Computed values

half-Heusler PtTbSb, V_Sb defect by r²SCAN with HSE06 band edges (remark: further charges may be stable; 4f levels left out) → (+/0) CTL above the VBM 0.18 eV, (+/0) CTL below the CBM 0.63 eV